Crystal	System	Functional	Remark	Minimum He ion energy to give the threshold recoil [eV]	Minimum Ne ion energy to give the threshold recoil [eV]	Minimum Ar ion energy to give the threshold recoil [eV]	Minimum Kr ion energy to give the threshold recoil [eV]	Minimum Xe ion energy to give the threshold recoil [eV]	Minimum electron energy to give the threshold recoil [keV]
TiN(100) after 8.4 per nm² N-to-2 O replacements on the bare surface	recoil ejection of Ti from the surface, T = 0 K, cell area A = 0.71 nm², outward recoil ⊥ surface, Ti bound to 4 substrate O atoms, height −0.61 Å relative to the topmost atom	r²SCAN molecular dynamics	not checked against measurements; the free atom's calculated spin isn't the real one's; from the kinematics of one elastic head-on hit from behind, so not a sputtering threshold	53.1	18.1	15.3	16.4	19.3	263